First-principles data

compound  space group  theory  DOS within ~0.4 eV of E$_{F}$ [states/eV per atom]
trigonal Cu$_{5}$Ni$_{4}$Sn$_{3}$  #156  DFT (PBEsol)  0.466